r2SCAN gives the Σ = 5 (310) symmetric tilt boundary about [001] in fcc copper decorated with substitutional tellurium (GB coverage: 1 Te/(0.20 nm²), loading: tension along the GB normal, T: 0 K, lateral lattice: fixed, bicrystal: 40 sites, min. width: 3.6 Å, GB spacing: 12 Å, strain reference: clean bicrystal length) a distance between the Cu-Cu neighbours that the load stretches most (at the highest stress) of 3.73 Å, a radius of the largest void, to the nearest nucleus (at the highest stress) of 2.2 Å and a largest lateral slip between neighbouring atoms (at the highest stress) of 0.6 Å.